Computed values

Q: What does r2SCAN ΔSCF on r2SCAN+rVV10 geometries give for a surface Cu atom (bonded to H and 8 Cu, and to Si of the adsorbate; 0.1 Å above the adsorbate-free surface's top heavy atom) beside reacted SiH2I2 (split into SiH2 (on Cu) and 2 × I (on Cu)) on pristine copper (100) substrate (surface concentration Γ = 0.99 nm⁻²) (remark: its lab check passed, but had no case like this; other products may be lower)?
A: The Cu 2p3/2 binding energy (referenced to the Fermi level, calibrated to one measured line) is 933.07 eV, the XPS chemical shift of Cu 2p3/2 from the substrate component is 0.27 eV, the initial-state component of the Cu 2p3/2 binding energy shift with respect to the substrate line is 0.32 eV and the Cu 2p3/2 final-state shift vs. the substrate line is -0.05 eV.